Simulation summary

With r²SCAN+U+rVV10, we obtain for Co(H₂PO₄)₂·2H₂O (P2₁/c) an avg. spin mag. moment per Co (own + induced) of 3 μB.
Calculations on VMnAl (P4/nmm) with r2SCAN (remark: With all its spins parallel, the crystal lies 29 meV per spin above this order in r2SCAN, which is far less than in the model. So its spins don't follow the model, and none of these values can be relied on) yield an avg. spin mag. moment per V (own + induced) of 1.79 μB and an avg. spin mag. moment per Mn (own + induced) of 2.72 μB.
With r2SCAN, we obtain for calcium iridate (P6₃22) an avg. spin mag. moment per Ir (own + induced) of 0.43 μB.
Calculations on Ba3NiIr2O9 (P63/mmc) with r2SCAN yield an avg. spin mag. moment per Ni (own + induced) of 1.99 μB and an avg. spin mag. moment per Ir (own + induced) of 1.99 μB.
Calculations on Sr₃Fe₂PtO₉ (P3̄m1) with r2SCAN yield an avg. spin mag. moment per Fe (own + induced) of 4.53 μB.
Calculations on CrTaO4 (P2/c) with r²SCAN+U yield an avg. spin mag. moment per Cr (own + induced) of 3 μB.
Calculations on Sr₄MnTiO₈ (Cmmm) with r²SCAN+U yield an avg. spin mag. moment per Mn (own + induced) of 3 μB.
With r2SCAN, we obtain for CuAlCr4S8 (F-43m) an avg. spin mag. moment per Cr (own + induced) of 3 μB.
With r2SCAN, we obtain for double perovskite BaPrMn₂O₆ an avg. spin mag. moment per Mn (own + induced) of 3.49 μB.
With r2SCAN, we obtain for Ba₃LaIr₂O₉ (P6₃/mmc) an avg. spin mag. moment per Ir (own + induced) of 0.45 μB.
With r2SCAN, we obtain for Sr₄RuO₆ (R3̄c) an avg. spin mag. moment per Ru (own + induced) of 2 μB.
Calculations on PdPt₂ (I4/mmm) with r2SCAN yield an avg. spin mag. moment per Pd (own + induced) of 0.39 μB.
Calculations on Ba₂CoInO₅ (P2₁) with r2SCAN yield an avg. spin mag. moment per Co (own + induced) of 3.84 μB.
With r2SCAN, we obtain for MnCr2S4 (C2/m) an avg. spin mag. moment per Mn (own + induced) of 4.7 μB and an avg. spin mag. moment per Cr (own + induced) of 2.84 μB.
Calculations on SrLaNiTaO₆ (F4̄3m) with r²SCAN+U yield an avg. spin mag. moment per Ni (own + induced) of 2 μB.
Calculations on GdSeBr (Pmmn) with r²SCAN+rVV10 yield an avg. spin mag. moment per Gd (own + induced) of 7 μB.